Computed values

CsCo₂S₂ (I4/mmm, #139) was studied in TM, where its total magnetic moment per atom equals 0.34 μB/atom. A slab cut parallel to the (001) plane of HfVO₄ (thickness ≈ 10 Å, indexed as {110} in the underlying tetragonal cell, Se substituted for the outermost O) was studied in HSE06 (remark: doubtful: the k-mesh, or the interpolation on it, may be too coarse), where its total magnetic moment per atom equals 0.23 μB/atom. MnFe₂Ni(112̄0) surface (P3m1, #156) (4.9 Å thick film) was studied in HSE12s, where its total magnetic moment per atom equals 3.00 μB/atom. Within HISS, a (001) film of CaIrO3 (about 10 Å thick, with Se for the outermost O) is found to have a total magnetic moment per atom of 0.10 μB/atom. SrCoNi₂ (R3̄m, #166) was studied in r2SCAN, where its total magnetic moment per atom equals 0.62 μB/atom. TaCrAlC(101̄0) surface (P6₃mc, #186) (5.1 Å thick film) was studied in PBEsol, where its total magnetic moment per atom equals 0.32 μB/atom. Within r2SCAN, NiAu(0 0 1) surface (P4/nmm, #129) (13.9 Å thick film) is found to have a total magnetic moment per atom of 0.35 μB/atom. Within PBEsol, CoCuAl₅(112̄0) surface (R3m, #160) (7.0 Å thick film) is found to have a total magnetic moment per atom of 0.14 μB/atom. ZrSc₃Co₈Al₄ (Pm3̄m, #221) was studied in r2SCAN (remark: doubtful), where its total magnetic moment per atom equals 0.23 μB/atom. Within vdW-DF, nickelous oxide (I4/mmm, #139) is found to have a total magnetic moment per atom of 0.94 μB/atom. A slab cut parallel to the (110) plane of TiRu (~9 Å thick, outermost Ti replaced by Fe) was studied in PBEsol, where its total magnetic moment per atom equals 0.89 μB/atom. Within r2SCAN, a slab cut parallel to the (110) plane of HfTi₂Se (~10 Å thick, indexed on the ordered crystal's axes, outermost Ti replaced by Mn) (remark: doubtful) is found to have a total magnetic moment per atom of 0.49 μB/atom. Within HISS, RbCoBiCl₆(112̄0) surface (P312, #149) (6.7 Å thick film) is found to have a total magnetic moment per atom of 0.33 μB/atom. MnNi₆Ga (P6̄m2, #187) was studied in PBEsol, where its total magnetic moment per atom equals 0.62 μB/atom. Within r2SCAN, Pt₄NiCu₅ (C2/m, #12) is found to have a total magnetic moment per atom of 0.14 μB/atom. The (10-10) surface of ScMnGe (P-62m) (22.6 Å film) was studied in HSE06, where its total magnetic moment per atom equals 1.22 μB/atom.